Calculated properties

| formula | symmetry | system | functional | net spin on all the Ag atoms [electrons] | net spin on all the O atoms [electrons] | net spin on all the Zn atoms [electrons] |
|---|---|---|---|---|---|---|
| wurtzite ZnO | P63mc | Ag on Zn's site next to a vacancy of Zn, charge 0, spin 1/2, about Cs symmetry | DD-PBE0 on HSE06 geometries | 0.00 | 0.99 | 0.01 |